DFT results

* Na2Ca2SbBi (P4mm): r2SCAN volume 36 Å³ per atom
* ScRhSe (F-43m), on the lattice of ScRhTe: LDA calculated energy band gap 0.0 eV
* Ga3VO7 (R3m), -1% biaxial strain in the (11-20) plane: sX-LDA calculated minimum direct band gap 4.994 eV
* SrHg2In2 (I4/mmm): HSE06 density of states within about 0.2 eV of the Fermi energy 0.295 states/eV per atom
* Ta8Ag (I4/mmm): EAM (force field) volume 18 Å³ per atom
* Cd5S3SeTe (R3m): r2SCAN volume 28 Å³ per atom
* LiLa2NbO6 (P2_1/c), +0.5% biaxial strain in the (001) plane: MACE-MPA-0 (machine-learned potential) E(ε) − E(0) 0.298 meV/atom, average in-plane stress (tensile positive) 0.715 GPa
* K2S2O5 (P2_1/m), -0.75% biaxial strain in the (001) plane: PET-MAD-S 1.6+D3(BJ) (machine-learned potential) lowest optical-branch frequency at the BZ center (negative for an imaginary mode) 55.90 cm⁻¹